Computed values

compound & space group & case & method & remark & result \\
\hline
cyclo[C(CH₃)CH₂CH₂CHCH]* on Ir(111) & - & - & r²SCAN+rVV10//rev-vdW-DF2 & the same calculation in rev-vdW-DF2 missed its lab check & E_form using CH₄ gas and H₂ gas as references 4.39 eV \\
a-SiO₂ slab with 4.1 surface OH per nm² & - & MoO2Br2 adsorbed on a full inhibitor layer of (dimethylamino)trimethylsilane (bound by SiMe3(NMe2) + H* → SiC3H9* + C2H7N; 2.8 per nm²), surface cell area 1.45 nm² & rev-vdW-DF2//r²SCAN+rVV10 & not checked against measurements; one patch of a glass that a learned potential made; the slab has a lower form & ΔE_ads for the molecularly adsorbed state (negative = stable) -0.37 eV \\
amorphous InGaZnO₄ (quenching rate = 270 K/ps) with one O atom replaced by F & - & fourfold O site in the pristine host, with Ga at 1.88 Å, In at 2.08 and 2.36 Å, and Zn at 2.28 Å & HISS & a learned potential made the glass; not checked against measurements; one site in one model & reaction energy for filling the oxygen vacancy with ½F₂ (charge state 0 → +1, Fermi level at the CBM, negative if favorable) -3.98 eV; reaction energy for filling the oxygen vacancy with ½F₂ (charge state +2 → +1, Fermi level at the CBM, negative if favorable) -5.01 eV \\
Fe on W's site beside an adatom of H in free-standing monolayer 2H-WSe2 & - & - & rev-vdW-DF2 & the same atoms are lower as another defect; its spin or shape changed in this method; not checked against measurements & formation energy when neutral (from bcc Fe, H2 gas and bcc W) 2.65 eV \\
(2×1)-reconstructed Si₀.₅Ge₀.₅(100) with each dimer atom capped by a single H & - & C atom (in C5H13AlO; bonded to H, O and 2 C) of reacted AlMe2(OiPr) (inserted into a surface Ge-Si bond), adsorbed at a surface density of 0.82 × 10¹⁴ per cm² & r²SCAN on r²SCAN+rVV10 geometries & one random arrangement of the alloy; other products may be lower; less sure, as electrons probably drifted into a level that the hole pulls down & Bader charge on C in the core-hole state, including the charge of the hole -0.63 e; Bader electron gain ΔN of the adsorbate in response to core ionization (overestimates the transferred charge) 0.22 \\
Σ9 (111)/(-1-15)[1-10] asymmetric tilt grain boundary in rock-salt TiC & - & - & DFT-r2SCAN & not checked against measurements & GB energy 2.197 J/m²; excess volume per area, ΔV/A 0.18 Å \\
amorphous HfO₂ surface with OH at an areal density of 6.7 nm⁻² & - & I atom (bonded to Hf of the surface; accepting an H bond from O) of reacted HI (split into I (on Hf) and H (on O)), adsorbed at a surface density of 0.84 × 10¹⁴ per cm² & HSE06 ΔSCF on r²SCAN+rVV10 geometries & not checked against measurements; one small patch, and a learned potential made the glass; other products may be lower & I 3d5/2 core-electron binding energy shift (ΔCEBE) relative to I bound to H in an isolated HI molecule -4.66 eV \\
gas-phase reaction WF5(OtBu) → WF5 + OtBu & - & - & a collision-limit estimate on r²SCAN-D4//PBE0-D3(BJ) & not checked against measurements & upper-limit estimate of log10(k_∞ / s⁻¹) at T = 200 °C -25.3; upper-limit estimate of log10(k_∞ / s⁻¹) at T = 300 °C -17.4; upper-limit estimate of log10(k_∞ / s⁻¹) at T = 400 °C -11.8 \\
RhAl & Pm-3m & Cl on Al's site & RPBE + defect scattering theory & not checked against measurements; may not be converged with the cell's size & Δρ_0/c in the dilute limit 19.7 μΩ cm per at.% \\
adsorbate-free Ru(0001) against non-crystalline Si₃N₄ with 4.3 NH₂ and 4.3 NH per square nanometre & - & initial uptake of tricarbonyl(2,3-dimethylbutadiene)ruthenium after the inhibitor (dimethylamino)trimethylsilane (100 Pa; a layer with a one-molecule gap in each cell wherever it stays), precursor gas at 10 Pa & transition-state theory on optB88-vdW//r²SCAN+rVV10 (no better than guessing on published processes) & r2SCAN+rVV10 missed its lab check on sticking probabilities; first steps on ideal surfaces, not a film's selectivity; one patch of a glass that a learned potential made; the slab has a lower form; this approach missed its lab check on selectivity; uptake on Ru(0001) may be too high & log10 of the Ru(0001)/Si₃N₄ uptake rate ratio at 150 °C 14.2; log10 of the Ru(0001)/Si₃N₄ uptake rate ratio at 250 °C 12.3; log10 of the Ru(0001)/Si₃N₄ uptake rate ratio at 350 °C 11.0 \\
the reaction Ru(CO)4* → Ru(CO)3* + CO* on Al-terminated RuAl(100) precovered with 3.7 C2H5 per nm² & - & 1.07 nm² cell & rev-vdW-DF2 & this method missed its lab check on clean surfaces' barriers; the layer rearranges into a higher form than its reference, and a lower one may exist & energy of the activated complex relative to the reactant in the gas phase -2.25 eV; ΔΔE_TS (covered − clean, each vs. gas phase) 0.80 eV \\
zincblende BN & - & O(N) defect, N↑ − N↓ equivalent to 0 μB at q = +1 and 1 μB at q = 0 & HISS & one charge is never the lowest (negative U); such values missed their lab check & relaxation energy in charge state +1, from the equilibrium geometry of charge state 0 1.18 eV; HR factor, q = +1, starting at the q = 0 geometry 14; effective phonon frequency ħΩ for charge state +1 in the +1/0 configuration coordinate diagram 76 meV; effective phonon frequency ħΩ for charge state 0 in the +1/0 configuration coordinate diagram 70 meV; full width at half maximum of the emission band at 0 K for hole capture at charge 0 0.62 eV \\